DFT results

| Crystal | Space group | Functional | E_f [eV atom⁻¹] |
|---|---|---|---|
| RuIr5 | P4/mmm | PET-OMat-S (machine-learned potential) | 0.0 |